Crystal, System, Theory, Remark, Isotropic hyperfine parameter for ⁶⁹Ga [MHz], Smallest-magnitude principal value of the ⁶⁹Ga hyperfine tensor [MHz], Principal ⁶⁹Ga HFCC (middle in magnitude) [MHz], Gallium-69 principal hyperfine parameter A of largest magnitude [MHz]
amorphous-phase InGaZnO4, "Ga atom (neighbours O at 1.82, 1.85, 1.86 and 1.92 Å; nearest metal Zn at 2.86 Å; 4.12 Å from the defect) at an O vacancy (charge +1; the missing O was bonded to 2 In and 1 Ga; nearest metals In at 1.7 Å, Ga at 1.9 Å, In at 2.3 Å, Ga at 3.7 Å and Ga at 3.7 Å)", r²SCAN, not checked against measurements; a learned potential made the glass; this method's Ga and In couplings were 30 to 70% too small in two measured radicals; the isotropic part lacks core polarization; this form is never the stable one in HSE06, 63.2, 60.3, 60.5, 68.9
non-crystalline In–Ga–Zn oxide with [In]:[Ga]:[Zn] = 4:2:3, "Ga atom (neighbours O at 1.82, 1.87 and 1.94 Å; nearest metal Zn at 2.88 Å; 1.89 Å from the defect) with the most spin in its sphere at an O vacancy (charge +1; the missing O was bonded to 1 In, 1 Ga and 1 Zn; nearest metals Ga at 1.9 Å, Zn at 2.3 Å, In at 2.6 Å, Zn at 3.0 Å and In at 3.5 Å)", LAK on r2SCAN geometries, not checked against measurements; a learned potential made the glass; it may ionize in a larger cell; the isotropic part lacks core polarization; this form is never the stable one in HSE06, 2942, 2861, 2861, 3105
amorphous GaZnO_x (Ga/Zn = 2/1), "Ga atom (neighbours O at 1.83, 1.86 and 1.88 Å; nearest metal Ga at 3.12 Å; 1.86 Å from the defect) with the most spin in its sphere at an O vacancy (charge +1; the missing O was bonded to 3 Ga; nearest metals Ga at 1.9 Å, Ga at 2.1 Å, Ga at 2.4 Å, Ga at 2.8 Å and Zn at 3.1 Å)", r²SCAN, not checked against measurements; a learned potential made the glass; this method's Ga and In couplings were 30 to 70% too small in two measured radicals; the isotropic part lacks core polarization; this form is never the stable one in HSE06, 1789, 1729, 1729, 1910
amorphous Ga-Zn oxide (Ga:Zn = 5:1), "Ga atom (neighbours O at 1.82, 1.91 and 1.96 Å; nearest metal Ga at 3.10 Å; 2.02 Å from the defect) with the most spin in its sphere at an O vacancy holding one H (charge 0; as H on metal; the missing O was bonded to 3 Ga; nearest metals Ga at 1.8 Å, Ga at 2.0 Å, Ga at 2.1 Å, Ga at 3.2 Å and Ga at 3.4 Å)", HSE06 on r2SCAN geometries, not checked against measurements; a learned potential made the glass; it may ionize in a larger cell; this method's Ga and In couplings were 30 to 70% too small in two measured radicals; the isotropic part lacks core polarization; this form is never the stable one in HSE06, 4748, 4677, 4678, 4888
amorphous GaZnO_x (Ga/Zn = 1/1), "Ga atom (neighbours O at 1.83, 1.85 and 1.87 Å; nearest metal Zn at 2.88 Å; 1.8 Å from the defect) with the most spin in its sphere at an O vacancy (charge +1; the missing O was bonded to 1 Ga and 2 Zn; nearest metals Ga at 1.8 Å, Zn at 2.1 Å, Zn at 2.2 Å, Ga at 2.9 Å and Ga at 3.3 Å)", HSE06 on r2SCAN geometries, not checked against measurements; a learned potential made the glass; this method's Ga and In couplings were 30 to 70% too small in two measured radicals; the isotropic part lacks core polarization; this form is never the stable one in HSE06, 1127, 1082, 1089, 1210
amorphous-phase Ga2O3, "Ga atom (neighbours O at 1.84, 1.84, 1.85 and 1.86 Å; nearest metal Ga at 3.09 Å; 4.5 Å from the defect) at an O vacancy holding one H (charge 0; as H on metal; the missing O was bonded to 3 Ga; nearest metals Ga at 1.8 Å, Ga at 2.0 Å, Ga at 2.2 Å, Ga at 3.2 Å and Ga at 3.3 Å)", r²SCAN, not checked against measurements; a learned potential made the glass; this method's Ga and In couplings were 30 to 70% too small in two measured radicals; the isotropic part lacks core polarization; this form is never the stable one in HSE06, 128, 125, 125, 134
amorphous In-Ga-Zn oxide (In:Ga:Zn = 1:2:1), "Ga atom (neighbours O at 1.84, 1.91 and 1.96 Å; nearest metal Zn at 2.84 Å; 1.71 Å from the defect) with the most spin in its sphere at an O vacancy (charge +1; the missing O was bonded to 1 In and 2 Ga; nearest metals Ga at 1.7 Å, In at 2.7 Å, Ga at 2.9 Å, Ga at 3.0 Å and Zn at 3.1 Å)", LAK on r2SCAN geometries, not checked against measurements; a learned potential made the glass; the isotropic part lacks core polarization; this form is never the stable one in HSE06, 3712, 3628, 3629, 3879
amorphous InGaO_x (In/Ga = 1/1), "Ga atom (neighbours O at 1.82, 1.85, 1.86 and 1.87 Å; nearest metal Ga at 3.05 Å; 4.58 Å from the defect) at an O vacancy (charge +1; the missing O was bonded to 3 Ga; nearest metals Ga at 1.8 Å, Ga at 2.0 Å, Ga at 2.5 Å, In at 3.4 Å and Ga at 3.9 Å)", HSE06 on r2SCAN geometries, not checked against measurements; a learned potential made the glass; it may ionize in a larger cell; this method's Ga and In couplings were 30 to 70% too small in two measured radicals; the isotropic part lacks core polarization; this form is never the stable one in HSE06, 121, 117, 118, 128
amorphous InGaO_x (In/Ga = 1/5), "Ga atom (neighbours O at 1.81, 1.88, 1.90 and 1.91 Å; H at 2.17 Å; nearest metal Ga at 2.90 Å; 2.17 Å from the defect) at interstitial H (charge 0; as H on metal; nearest metals Ga at 2.1 Å, Ga at 2.2 Å, Ga at 2.9 Å, Ga at 2.9 Å and In at 3.1 Å)", HSE06 on r2SCAN geometries, a learned potential made the glass; the structure isn't a minimum in HSE06; this method's Ga and In couplings were 30 to 70% too small in two measured radicals; the isotropic part lacks core polarization; this form is never the stable one in HSE06, -87.3, -79.0, -90.6, -92.5
non-crystalline In–Ga–Zn oxide with [In]:[Ga]:[Zn] = 1:3:2, "Ga atom (neighbours O at 1.82, 1.84, 1.84 and 1.86 Å; nearest metal Zn at 2.99 Å; 4.45 Å from the defect) at an O vacancy (charge +1; the missing O was bonded to 2 Ga and 2 Zn; nearest metals Zn at 1.4 Å, Ga at 1.8 Å, Zn at 2.3 Å, Ga at 2.3 Å and Ga at 3.4 Å)", r²SCAN, not checked against measurements; a learned potential made the glass; this method's Ga and In couplings were 30 to 70% too small in two measured radicals; the isotropic part lacks core polarization; this form is never the stable one in HSE06, 54.3, 52.0, 52.3, 58.5
amorphous In-Ga-Zn oxide (In:Ga:Zn = 1:4:1), "Ga atom (neighbours O at 1.82, 1.84 and 1.85 Å; nearest metal Zn at 3.04 Å; 1.84 Å from the defect) with the most spin in its sphere at an O vacancy (charge +1; the missing O was bonded to 3 Ga; nearest metals Ga at 1.8 Å, Ga at 2.0 Å, Ga at 2.2 Å, Zn at 2.9 Å and Ga at 2.9 Å)", LAK on r2SCAN geometries, not checked against measurements; a learned potential made the glass; it may ionize in a larger cell; the isotropic part lacks core polarization; this form is never the stable one in HSE06, 2108, 2042, 2043, 2240
amorphous InGaO_x (In/Ga = 1/2), "Ga atom (neighbours O at 1.78, 1.84 and 1.85 Å; nearest metal In at 2.88 Å; 4.68 Å from the defect) with the most spin in its sphere at an O vacancy holding one H (charge 0; as H on metal; the missing O was bonded to 1 In and 2 Ga; nearest metals Ga at 1.6 Å, Ga at 1.7 Å, In at 2.9 Å, Ga at 3.1 Å and Ga at 3.2 Å)", r²SCAN, not checked against measurements; a learned potential made the glass; this method's Ga and In couplings were 30 to 70% too small in two measured radicals; the isotropic part lacks core polarization; this form is never the stable one in HSE06, 1564, 1486, 1488, 1719
non-crystalline In–Ga–Zn oxide with [In]:[Ga]:[Zn] = 1:1:4, "Ga atom (neighbours O at 1.82, 1.84 and 1.92 Å; nearest metal Zn at 2.62 Å; 2.21 Å from the defect) with the most spin in its sphere at an O vacancy holding one H (charge 0; as H on metal; the missing O was bonded to 2 Ga and 2 Zn; nearest metals Zn at 1.4 Å, Ga at 1.9 Å, Ga at 2.3 Å, Zn at 2.6 Å and Zn at 3.0 Å)", LAK on r2SCAN geometries, not checked against measurements; a learned potential made the glass; the isotropic part lacks core polarization; this form is never the stable one in HSE06, 1222, 1157, 1161, 1350
non-crystalline In–Ga–Zn oxide with [In]:[Ga]:[Zn] = 3:2:1, "Ga atom (neighbours O at 1.79, 1.83 and 1.87 Å; nearest metal Ga at 2.73 Å; 1.84 Å from the defect) with the most spin in its sphere at an O vacancy (charge +1; the missing O was bonded to 2 In and 2 Ga; nearest metals Ga at 1.8 Å, Ga at 1.9 Å, In at 2.2 Å, In at 2.4 Å and Ga at 3.5 Å)", HSE06 on r2SCAN geometries, not checked against measurements; a learned potential made the glass; this method's Ga and In couplings were 30 to 70% too small in two measured radicals; the isotropic part lacks core polarization; this form is never the stable one in HSE06, 770, 708, 715, 886